Computed values

Formula	Functional	Result
Si-for-Sn substitution in suspended single-layer SnSe with puckered (phosphorene-like) structure	HSE	most stable charge state for EF at midgap 0.00 e; q_max (stable charge states) 2 e; most negative stable charge state 0.00 e
OH on S's site in free-standing monolayer MoSSe (Janus 2H)	rev-vdW-DF2	most stable charge state for EF at midgap 1 e